Calculations on cyclo[CH(SiH₃)CHCHCHCH]* -> (Cp)* + SiH₃* on Si-terminated TaSi₂(10-12) with r2SCAN+rVV10//rev-vdW-DF2 (remark: the same calculation in rev-vdW-DF2 missed its lab check) yield an energy of the transition state relative to the gas-phase reactant of -1.02 eV.